Calculated properties

compound; space group; case; method; remark; result
vanadium dioxide(M1); P21/c; -; Meep, on r2SCAN+U with the gap of HSE06; -; "wire-grid polarisation extinction ratio for 193 nm light 26.6 dB; transmittance of the wire-grid polariser at a wavelength of 193 nm 28 %"
NaGeN; P63mc; -; Meep, on r2SCAN with the gap of HSE06; -; "wire-grid polarisation extinction ratio for 193 nm light 31.2 dB; transmittance of the wire-grid polariser at a wavelength of 193 nm 26 %"
monoclinic lanthanum dititanate; -; gap: HSE06, wavelength: 193, period: 100, width: 30, height: 150; Meep, on r2SCAN with the gap of HSE06; -; "wire-grid polarisation extinction ratio for 193 nm light 40.0 dB; transmittance of the wire-grid polariser at a wavelength of 193 nm 26 %"
YIrH6; F-43m; -; Meep, on r2SCAN with the gap of HSE06; -; "wire-grid polarisation extinction ratio for 193 nm light 11.7 dB; transmittance of the wire-grid polariser at a wavelength of 193 nm 2 %"
CoMn5S4; Pm; gap: own, wavelength: 193, period: 100, width: 30, height: 150; Meep, on r2SCAN; -; "wire-grid polarisation extinction ratio for 193 nm light 29.9 dB; transmittance of the wire-grid polariser at a wavelength of 193 nm 27 %"
LaCu7O12; Im-3; -; Meep, on r2SCAN+U with the gap of HSE06; -; "wire-grid polarisation extinction ratio for 193 nm light -0.4 dB; transmittance of the wire-grid polariser at a wavelength of 193 nm 13 %"
BaBi2O4; P-1; -; Meep, on r2SCAN+rVV10 with the gap of HSE06; -; "wire-grid polarisation extinction ratio for 193 nm light 42.4 dB; transmittance of the wire-grid polariser at a wavelength of 193 nm 27 %"
InSb3Te6; P21/m; -; Meep, on r2SCAN+rVV10 with the gap of HSE06; -; "wire-grid polarisation extinction ratio for 193 nm light 13.0 dB; transmittance of the wire-grid polariser at a wavelength of 193 nm 25 %"
CaY4ReIr2AlH24; R3m; gap: G0W0, wavelength: 193, period: 100, width: 30, height: 150; Meep, on r2SCAN with the gap of G0W0@r2SCAN; -; "wire-grid polarisation extinction ratio for 193 nm light 38.1 dB; transmittance of the wire-grid polariser at a wavelength of 193 nm 16 %"
Pt7Cu; Fm-3m; -; Meep, on r2SCAN; -; "wire-grid polarisation extinction ratio for 193 nm light 14.2 dB; transmittance of the wire-grid polariser at a wavelength of 193 nm 26 %"
Zn7InCrSn3ON11; Pmn21; gap: G0W0, wavelength: 193, period: 100, width: 30, height: 150; Meep, on r2SCAN with the gap of G0W0@r2SCAN; -; "wire-grid polarisation extinction ratio for 193 nm light 57.8 dB; transmittance of the wire-grid polariser at a wavelength of 193 nm 28 %"
inverse trirutile V2WO6; -; -; Meep, on r2SCAN+U with the gap of HSE06; -; "wire-grid polarisation extinction ratio for 193 nm light 34.1 dB; transmittance of the wire-grid polariser at a wavelength of 193 nm 27 %"
silicon diselenide (SiSe2); I-42d; gap: HSE06, wavelength: 193, period: 100, width: 30, height: 150; an index that was given by hand; a lower bound, with an index that was given by hand; wire-grid polarisation extinction ratio for 193 nm light 64.4 dB
LaDyNi3P3O; P4/nmm; -; Meep, on r2SCAN; -; "wire-grid polarisation extinction ratio for 193 nm light 33.8 dB; transmittance of the wire-grid polariser at a wavelength of 193 nm 25 %"
Sr3Mg4Zn2N6; C2/m; -; Meep, on r2SCAN with the gap of HSE06; -; "wire-grid polarisation extinction ratio for 193 nm light 46.3 dB; transmittance of the wire-grid polariser at a wavelength of 193 nm 28 %"
nickel tungstate (NiWO4); P2/c; -; Meep, on r2SCAN+U with the gap of HSE06; -; "wire-grid polarisation extinction ratio for 193 nm light 33.1 dB; transmittance of the wire-grid polariser at a wavelength of 193 nm 27 %"